## Mg2CdZnO4 (space group P-42m)
HSE06 hybrid DFT results
calculated bandgap energy: 3.01 eV